4H-SiC (space group P6$_3$mc, hexagonal), external pressure of 10 GPa by HSE06 → calculated E$_g$^dir 4.453 eV [observed: SiC (3C, F-43m) at ambient pressure: smallest direct gap = 6.0 eV (298 K)]